Simulation summary

| compound | symmetry | method | E_form [eV atom⁻¹] | measured |
|---|---|---|---|---|
| Lu2S | P-3m1 | DFT-r2SCAN | -1.38 | - |
| TeCl4 (tellurium(IV) chloride) | Pna21 | r2SCAN+rVV10 | -0.79 | TeCl4 (C2/c): formation enthalpy = -77.4 kcal/mol (298 K) |
| AuSbTe | C2/c | DFT-r2SCAN | -0.14 | - |
| LiZrCd2 | Fm-3m | DFT-r2SCAN | -0.10 | - |
| Ta2Si3Te | Cmcm | r2SCAN+rVV10 | -0.36 | - |
| NbO2F (niobium dioxide fluoride) | P-6m2 | DFT-r2SCAN | -3.05 | - |
| NaCl-type yttrium monocarbide | - | DFT-r2SCAN | -0.08 | - |
| B4Rh4Sr2Tc | Fmmm | DFT-PBEsol | -0.42 | - |
| Ca3Li2N6 | P63/mcm | r2SCAN+rVV10 | -0.62 | - |
| Li6O9Si2Ti | Cmc21 | DFT-r2SCAN | -2.75 | - |
| O2ScTl | Pmn21 | DFT-r2SCAN | -2.63 | - |
| ZrV2O6F2 | C2/m | r2SCAN+rVV10 | -3.00 | - |
| KLiTiO3 | C2/c | DFT-HSE06 | -2.63 | - |
| Bi2Cl3NaO2 | I4/mmm | DFT-r2SCAN | -1.56 | - |
| TbTl3 | Pm-3m | DFT-r2SCAN | -0.32 | formation enthalpy = -34.08 kcal/mol (AuCu3 type, 298 K, DTA) |
| Lu5YCu4 | P4/mmm | DFT-r2SCAN | -0.20 | - |
| C2ClLa2 | C2/m | DFT-r2SCAN | -1.14 | - |
| B2Li2O10Si3 | Fdd2 | DFT-r2SCAN | -2.79 | - |
| HCl | P63/m | r2SCAN+rVV10 | -0.61 | - |
| LiBeBO3 | P-1 | DFT-r2SCAN | -2.69 | - |
| GeTeTh | I4/mmm | r2SCAN+rVV10 | -1.15 | - |
| Cs3I5KRb | R3m | r2SCAN+rVV10 | -1.73 | - |
| AcCaHN2 | R3m | r2SCAN+rVV10 | -1.09 | - |
| Cu2NaO4Y | P4/mmm | DFT-PBEsol | -1.73 | - |
| Ti2(CN2)N2 | P-3m1 | r2SCAN+rVV10 | -1.07 | - |
| BaH6IrRb | F-43m | DFT-PBEsol | -0.56 | - |
| Ca2InPt | Fm-3m | DFT-r2SCAN | -0.65 | - |
| O3Sr2Zr | Immm | DFT-r2SCAN | -2.90 | - |
| BaBi2Sr | Pmma | DFT-r2SCAN | -1.03 | - |
| NaOH·2H2O | Amm2 | r2SCAN+rVV10 | -1.20 | - |
| Be5Co2Ni | I4/mmm | DFT-r2SCAN | -0.27 | - |
| LuNbO4 (lutetium orthoniobate) | P2/c | DFT-r2SCAN | -3.42 | - |